First-principles data

We ran r2SCAN on r2SCAN+rVV10 geometries on one HF molecule in a-SiO_x with x = 1.5 (simulation cell: Si44O66) (at one cell's lowest site, centred 2.42 Å from the nearest atom of the undisturbed glass, closest contact H to O 1.48 Å) (remark: not checked against measurements; the glass is a bond-switching model) and found that its solution energy E_sol (gas-phase reference, negative = bound) is -0.47 eV. When the reaction NH2(surface) + HCl(g) → Cl(surface) + NH3(g) on GaN(10-10) with NH2 singly capping each uppermost Ga and H singly capping each uppermost N, 4.1 NH2 per nm² of which are substituted by Cl (0.99 nm² cell) is calculated with rev-vdW-DF2//r2SCAN+rVV10 (remark: not checked against measurements), the ΔE_r averaged over coverage from 0 to this value is -1.00 eV and the incremental reaction energy, averaged from 2.0 per nm² up to this coverage is -0.91 eV. We ran r2SCAN meta-GGA on sodium replacing hafnium in m-hafnia (charge -3, C1 symmetry) and found that its mean Na–O distance (defect Na to 3 O neighbours) is 2.218 Å and its total spin moment m_spin is 0 μ_B. When H_Mo in MoSi2(10-11) (hexagonal, Si termination, site depth 1.7 Å) (H sits at the side of the vacancy, whose formation is included) is calculated with r2SCAN+rVV10 on rescaled rev-vdW-DF2 geometries (remark: the same calculation in rev-vdW-DF2 missed its lab check on pure metals; metastable, as the impurity lies lower away from the site), the E_subst(H_Mo) relative to ½ H2(g) and Mo(s) is 2.60 eV and the segregation energy relative to the equivalent site 4.6 Å below the surface (negative if this site is favored) is -1.12 eV. We ran r2SCAN with half a core hole on an O atom (neighbours Zn at 1.88 Å (which has 4 O), In at 2.09 Å (5 O), In at 2.13 Å (6 O); 3.49 Å from the defect) at an O vacancy (charge +2; the missing O was bonded to 3 In; nearest metals In at 2.1 Å, In at 2.5 Å, In at 2.8 Å, Zn at 3.0 Å and Zn at 3.3 Å) in a-In-Zn-O (cation ratio In:Zn = 2:1) (remark: such values missed their lab check; a learned potential made the glass; includes a lasting rearrangement of the glass) and found that its defect-induced shift of the same atom's O K-edge onset is -0.44 eV and its O K-edge XANES centroid shift (same atom, with defect minus without) is -0.16 eV. We ran PBEsol on r2SCAN+rVV10 geometries on a rutile cell of 16 TiO2 formula units with substitution of 1 W for Ti and 2 N for O (lowest arrangement found, stress-free, space group Fmm2, the ideal rutile cell's axes a ≤ b) (remark: not checked against measurements) and found that its ⟨Z*_aa⟩ of Ti is 6.31 e, its average Born effective charge of Ti along the b axis is 6.31 e, its mean Born effective charge Z*_cc of Ti is 7.58 e, its ⟨Z*_aa⟩ of W is 6.67 e, its average Born effective charge of W along the b axis is 6.67 e and its mean Born effective charge Z*_cc of W is 7.15 e. When a complex of aluminum replacing silicon and aluminum replacing silicon in zincblende silicon carbide (3C polytype, charge -1, spin 1/2, about C2v symmetry, nucleus: Si with 4 C at 1.83 to 1.89 Å, 1.83 Å from the atom with the most spin, mean of 2 alike) is calculated with HSE06 hybrid DFT, the N↑ − N↓ in the atom's Voronoi cell is 0.000 electrons, the s-orbital spin population in the atom's PAW sphere is -0.003 electrons, the net p-electron spin within the atom's projector augmented-wave sphere is -0.007 electrons and the d-orbital spin population in the atom's PAW sphere is 0.008 electrons. When the gas-phase ion-pair formation e⁻ + W(CO)5(PMe3) → W(CO)5⁻ + PMe3⁺ + e⁻ is calculated with ωB97M-V//ωB97X-D3(BJ) (remark: not checked against measurements), the thermochemical threshold E_th(0 K) is 7.99 eV.